DFT results

C-for-Si substitution in the near-interface region of the SiO$_2$/4H-SiC(11$\bar{2}$0) stack, 2.0 Å from interface 2 in a-SiO$_2$, coordinated by 1 C and 3 O by r2SCAN meta-GGA (remark: one site in one model; includes a wider rearrangement of the stack; not converged with the cell's size; its depth differs with its charge; the same calculation in HSE06 missed its lab check) -> U_eff = E(q+1) + E(q−1) − 2E(q) at q = 0 1.89 eV, U_eff = E(q+1) + E(q−1) − 2E(q) at q = -1 -0.04 eV